| Compound | Symmetry | System | Functional | Remark | Result |
|---|---|---|---|---|---|
| (10-10)-oriented Y3AsS2 surface | P-3m1, #164 | 6.8-Å-thick slab | DFT-PBEsol | - | average DOS within approximately ±0.2 eV of the Fermi level 0.509 states/eV per atom |
| (101)-oriented TaNb4Ga3 surface | I4/mcm, #140 | 4.5-Å-thick slab | DFT-PBEsol | doubtful: the average over energy may be far from the value at the Fermi level itself, and can even change the other way | average DOS within approximately ±0.2 eV of the Fermi level 0.732 states/eV per atom |
| (110)-oriented WPd5Cu4 surface | P4/mmm, #123 | 3.9-Å-thick slab | optB88-vdW | - | average DOS within approximately ±0.2 eV of the Fermi level 0.722 states/eV per atom |
| Fe10Si | - | (100) film, about 10 Å thick, with Ru for the outermost Fe | DFT-HSE06 | - | average DOS within approximately ±0.2 eV of the Fermi level 0.319 states/eV per atom; spin polarization near the Fermi level -18.43 %; largest local magnetic moment (spin contribution) 3.292 μB |
| (110)-oriented TaPd surface | P4/mmm, #123 | 9.8-Å-thick slab | DFT-r2SCAN | - | average DOS within approximately ±0.2 eV of the Fermi level 0.923 states/eV per atom |
| Ti3FeRh2 | P4/mmm | (110) surface, 4.1 Å film | DFT-HSE06 | doubtful | average DOS within approximately ±0.2 eV of the Fermi level 0.559 states/eV per atom |
| Y2ZnSn | P21/m, #11 | - | BEEF-vdW | - | average DOS within approximately ±0.2 eV of the Fermi level 1.055 states/eV per atom |
| (010)-oriented Sr6N2OF3 surface | C2/m, #12 | 5.6-Å-thick slab | DFT-PBEsol | doubtful: the average over energy may be far from the value at the Fermi level itself, and can even change the other way | average DOS within approximately ±0.2 eV of the Fermi level 0.223 states/eV per atom |
| TaNi2Te3 | P21/m, #11 | freestanding sheet, 1 monolayer | r2SCAN+rVV10 | - | average DOS within approximately ±0.2 eV of the Fermi level 0.390 states/eV per atom |
| Zr3Ti2Zn | - | (110) slab, roughly 9 Å in thickness, outermost Ti sites occupied by Hf | DFT-PBEsol | doubtful | average DOS within approximately ±0.2 eV of the Fermi level 1.335 states/eV per atom |
| TaPt2S3Se3 | Cm, #8 | freestanding sheet, N = 2 layers | DFT-r2SCAN | - | average DOS within approximately ±0.2 eV of the Fermi level 0.493 states/eV per atom |
| (001)-oriented CaCu2In surface | Pmma, #51 | 21.5-Å-thick slab | MGGAC | - | average DOS within approximately ±0.2 eV of the Fermi level 0.471 states/eV per atom |
| V2IrC | R3m | (11-20) surface, 5.6 Å film | DFT-HSE06 | - | average DOS within approximately ±0.2 eV of the Fermi level 0.566 states/eV per atom |
| (100)-oriented V5GaAl2 surface | I4/mmm, #139 | 7.3-Å-thick slab | DFT-PBEsol | - | average DOS within approximately ±0.2 eV of the Fermi level 0.919 states/eV per atom |
| (001)-oriented ScNiGa2 surface | Cmcm, #63 | 12.8-Å-thick slab | DFT-HSE06 | - | average DOS within approximately ±0.2 eV of the Fermi level 0.386 states/eV per atom |
| IrRh8 | I4/mmm | (001) surface, 7.6 Å film | DFT-PBEsol | - | average DOS within approximately ±0.2 eV of the Fermi level 1.861 states/eV per atom |
| (110)-oriented YSc4 surface | I4/m, #87 | 10.4-Å-thick slab | TM | - | average DOS within approximately ±0.2 eV of the Fermi level 2.070 states/eV per atom |
| CoFe | Pm-3m | (110) surface, 9.9 Å film | DFT-r2SCAN | - | average DOS within approximately ±0.2 eV of the Fermi level 0.412 states/eV per atom; spin polarization near the Fermi level -35.93 %; largest local magnetic moment (spin contribution) 3.126 μB; m_L (most magnetic element) 0.055 μB |
| (10-10)-oriented Mg3Y3Pd2Au surface | P-62m, #189 | 6.4-Å-thick slab | DFT-HSE06 | - | average DOS within approximately ±0.2 eV of the Fermi level 0.671 states/eV per atom |
| (100)-oriented CuInSn surface | P4/nmm, #129 | 4.5-Å-thick slab | DFT (LDA) | doubtful | average DOS within approximately ±0.2 eV of the Fermi level 0.385 states/eV per atom |
| LaMnFeSi2 | I-4m2, #119 | - | DFT-r2SCAN | - | average DOS within approximately ±0.2 eV of the Fermi level 0.592 states/eV per atom; spin polarization near the Fermi level -39.25 %; largest local magnetic moment (spin contribution) 3.597 μB |
| delta′-Ti2N | - | - | DFT-r2SCAN | - | average DOS within approximately ±0.2 eV of the Fermi level 0.417 states/eV per atom |
| Ti2Sn | P63/mmc | (10-10) surface, 8.1 Å film | DFT-r2SCAN | doubtful | average DOS within approximately ±0.2 eV of the Fermi level 1.080 states/eV per atom |
| Zr4CN3 | P4/mmm, #123 | - | DFT (LDA) | - | average DOS within approximately ±0.2 eV of the Fermi level 0.304 states/eV per atom |
| Ti4TaAl5 | P4/mmm | (110) surface, 7.9 Å film | r2SCAN+SOC | - | average DOS within approximately ±0.2 eV of the Fermi level 0.887 states/eV per atom |
| CaSn2Bi2 | Cmcm | - | DFT-PBEsol | doubtful | average DOS within approximately ±0.2 eV of the Fermi level 0.399 states/eV per atom |
| Ti2Ni3Cu3 | R32, #155 | - | DFT-HSE06 | - | average DOS within approximately ±0.2 eV of the Fermi level 0.323 states/eV per atom |
| ZrAu | P4/nmm, #129 | - | DFT (LDA) | - | average DOS within approximately ±0.2 eV of the Fermi level 0.554 states/eV per atom; average band velocity magnitude at E_F 4.911 10⁵ m/s |
| (100)-oriented Ti2RuB2 surface | P4/mbm, #127 | 5.8-Å-thick slab | DFT-r2SCAN | - | average DOS within approximately ±0.2 eV of the Fermi level 0.710 states/eV per atom |
| (100)-oriented BaMgAg surface | I4/mmm, #139 | 9.4-Å-thick slab | DFT-HSE06 | doubtful | average DOS within approximately ±0.2 eV of the Fermi level 0.547 states/eV per atom |
| PtHg | - | (110) film, about 8 Å thick, with Cd for the outermost Hg | WC | - | average DOS within approximately ±0.2 eV of the Fermi level 0.358 states/eV per atom |
| Ag5Al | Cmmm | - | r2SCAN+D4 | - | average DOS within approximately ±0.2 eV of the Fermi level 0.282 states/eV per atom |